{"compound": "Sr2HfRuO6", "space_group": "#12", "system": "(001) in-plane biaxial strain of +3%", "method": "GGA-PBEsol", "density of electronic states g(E) within roughly 0.2 eV on either side of the Fermi level [states/eV per atom]": 0.280, "spin polarization near EF [%]": -96.83, "maximum local spin moment [μ_B]": 1.069, "strain energy [meV/atom]": 17.56, "avg. in-plane stress (+ = tension) [GPa]": 7.441}
{"compound": "BaZrIn6", "space_group": "#123", "method": "GGA-PBEsol", "density of electronic states g(E) within roughly 0.2 eV on either side of the Fermi level [states/eV per atom]": 0.482}
{"compound": "MoAg", "space_group": "#65", "system": "(010) in-plane biaxial strain of -1.2%", "method": "GGA-PBEsol", "density of electronic states g(E) within roughly 0.2 eV on either side of the Fermi level [states/eV per atom]": 0.701, "mean magnitude of the group velocity on the Fermi surface [10⁵ m/s]": 5.674, "strain energy [meV/atom]": 2.185, "avg. in-plane stress (+ = tension) [GPa]": -1.873}
{"compound": "RuAuAg2", "space_group": "#25", "method": "LAK", "density of electronic states g(E) within roughly 0.2 eV on either side of the Fermi level [states/eV per atom]": 0.612, "mean magnitude of the group velocity on the Fermi surface [10⁵ m/s]": 4.142}
{"compound": "gallium mononitride", "space_group": "#187", "method": "vdW-DF-cx", "density of electronic states g(E) within roughly 0.2 eV on either side of the Fermi level [states/eV per atom]": 0.286, "mean magnitude of the group velocity on the Fermi surface [10⁵ m/s]": 4.899}
{"compound": "Ru2N", "space_group": "R-3m", "system": "+3.6% shear strain between [0001] and [1-100]", "method": "PW91", "density of electronic states g(E) within roughly 0.2 eV on either side of the Fermi level [states/eV per atom]": 1.090, "mean magnitude of the group velocity on the Fermi surface [10⁵ m/s]": 4.210, "strain energy [meV/atom]": 1.728, "σ_shear [GPa]": 1.369}
{"compound": "titanium(IV) carbide", "space_group": "#186", "method": "LDA", "remark": "doubtful", "density of electronic states g(E) within roughly 0.2 eV on either side of the Fermi level [states/eV per atom]": 0.130}
{"compound": "PtPdAu6", "space_group": "#123", "system": "(001) in-plane biaxial strain of +2.4%", "method": "GGA-PBE", "density of electronic states g(E) within roughly 0.2 eV on either side of the Fermi level [states/eV per atom]": 0.395, "avg. in-plane stress (+ = tension) [GPa]": 0.973}
{"compound": "PdPtGe", "space_group": "#6", "system": "(010) in-plane biaxial strain of -0.8%", "method": "GGA-PBE", "density of electronic states g(E) within roughly 0.2 eV on either side of the Fermi level [states/eV per atom]": 0.240, "strain energy [meV/atom]": 0.538, "avg. in-plane stress (+ = tension) [GPa]": -0.740}
{"compound": "La3Ga", "space_group": "#221", "method": "GGA-PBE", "density of electronic states g(E) within roughly 0.2 eV on either side of the Fermi level [states/eV per atom]": 1.355, "mean magnitude of the group velocity on the Fermi surface [10⁵ m/s]": 3.087}
{"compound": "PbCd2S3", "space_group": "#65", "system": "lattice parameters set to BaCd2S3 values", "method": "GGA-PBEsol", "density of electronic states g(E) within roughly 0.2 eV on either side of the Fermi level [states/eV per atom]": 0.115}
{"compound": "IrRh", "space_group": "P4/mmm", "system": "-2.25% biaxial strain in the (001) plane", "method": "GGA-PBE", "density of electronic states g(E) within roughly 0.2 eV on either side of the Fermi level [states/eV per atom]": 1.129, "mean magnitude of the group velocity on the Fermi surface [10⁵ m/s]": 6.001, "strain energy [meV/atom]": 26.89, "avg. in-plane stress (+ = tension) [GPa]": -13.76}
{"compound": "TaW6Mo", "space_group": "#10", "method": "r²SCAN", "density of electronic states g(E) within roughly 0.2 eV on either side of the Fermi level [states/eV per atom]": 0.388}
{"compound": "AuGaSTe", "space_group": "R3m", "method": "r2SCAN+rVV10", "density of electronic states g(E) within roughly 0.2 eV on either side of the Fermi level [states/eV per atom]": 0.091}
{"compound": "Zr2N", "space_group": "#136", "method": "AM05", "density of electronic states g(E) within roughly 0.2 eV on either side of the Fermi level [states/eV per atom]": 0.514}
{"compound": "PtCoNi2Ge2Si2", "space_group": "#6", "method": "GGA-PBEsol", "density of electronic states g(E) within roughly 0.2 eV on either side of the Fermi level [states/eV per atom]": 0.294}
{"compound": "ZrMoN2", "space_group": "#166", "method": "LDA", "density of electronic states g(E) within roughly 0.2 eV on either side of the Fermi level [states/eV per atom]": 0.531, "mean magnitude of the group velocity on the Fermi surface [10⁵ m/s]": 4.851}
{"compound": "In2CTe", "space_group": "#166", "system": "pressure: 0.5 GPa", "method": "GGA-PBE", "density of electronic states g(E) within roughly 0.2 eV on either side of the Fermi level [states/eV per atom]": 0.341, "mean magnitude of the group velocity on the Fermi surface [10⁵ m/s]": 7.924}
{"compound": "marcasite-type cobalt diantimonide", "method": "TPSS", "density of electronic states g(E) within roughly 0.2 eV on either side of the Fermi level [states/eV per atom]": 0.296}
{"compound": "IrNiCu2Al4", "space_group": "Pmmm", "method": "GGA-PBEsol", "density of electronic states g(E) within roughly 0.2 eV on either side of the Fermi level [states/eV per atom]": 0.336}
{"compound": "ε-Cu3Sn", "space_group": "#59", "system": "(001)-plane biaxial strain: +2.4%, cell clamped out of plane", "method": "LDA", "density of electronic states g(E) within roughly 0.2 eV on either side of the Fermi level [states/eV per atom]": 0.257, "strain energy [meV/atom]": 15.14, "avg. in-plane stress (+ = tension) [GPa]": 7.034}
{"compound": "HgSiSe3", "space_group": "#8", "system": "pressure: 1.5 GPa", "method": "r²SCAN", "density of electronic states g(E) within roughly 0.2 eV on either side of the Fermi level [states/eV per atom]": 0.036}
{"compound": "ZrTi3N4", "space_group": "Pm-3m", "system": "+2% uniaxial strain along [001]", "method": "r²SCAN", "density of electronic states g(E) within roughly 0.2 eV on either side of the Fermi level [states/eV per atom]": 0.414}
{"compound": "zirconium(III) nitride", "space_group": "#194", "method": "TPSS", "density of electronic states g(E) within roughly 0.2 eV on either side of the Fermi level [states/eV per atom]": 0.277}
{"compound": "CrZrHfN3", "space_group": "#107", "method": "BLYP", "density of electronic states g(E) within roughly 0.2 eV on either side of the Fermi level [states/eV per atom]": 0.320, "spin polarization near EF [%]": 3.61, "maximum local spin moment [μ_B]": 2.759}
{"compound": "TiSiN", "space_group": "#109", "system": "(001)-plane biaxial strain: +1.6%, cell clamped out of plane", "method": "r²SCAN", "density of electronic states g(E) within roughly 0.2 eV on either side of the Fermi level [states/eV per atom]": 0.246, "spin polarization near EF [%]": 37.28, "maximum local spin moment [μ_B]": 0.758, "strain energy [meV/atom]": 6.316, "avg. in-plane stress (+ = tension) [GPa]": 5.495}
{"compound": "Al2SbBi", "space_group": "#99", "method": "PBE+D3(BJ)", "density of electronic states g(E) within roughly 0.2 eV on either side of the Fermi level [states/eV per atom]": 0.194, "mean magnitude of the group velocity on the Fermi surface [10⁵ m/s]": 4.680}
{"compound": "boron antimonide", "system": "two-dimensional crystal", "method": "LDA+SOC", "remark": "doubtful", "density of electronic states g(E) within roughly 0.2 eV on either side of the Fermi level [states/eV per atom]": 0.413}
{"compound": "fcc elemental rubidium", "method": "GGA-PBE", "density of electronic states g(E) within roughly 0.2 eV on either side of the Fermi level [states/eV per atom]": 0.757, "mean magnitude of the group velocity on the Fermi surface [10⁵ m/s]": 7.900}
{"compound": "Co2NiGe6", "space_group": "#164", "system": "pressure: 12 GPa", "method": "GGA-PBEsol", "density of electronic states g(E) within roughly 0.2 eV on either side of the Fermi level [states/eV per atom]": 0.250}
{"compound": "VWO5", "space_group": "#107", "system": "lattice parameters set to ZrWO5 values", "method": "r²SCAN", "density of electronic states g(E) within roughly 0.2 eV on either side of the Fermi level [states/eV per atom]": 0.353, "spin polarization near EF [%]": 99.98, "maximum local spin moment [μ_B]": 1.079}
{"compound": "HfZrN2", "space_group": "#187", "method": "LDA", "density of electronic states g(E) within roughly 0.2 eV on either side of the Fermi level [states/eV per atom]": 0.253}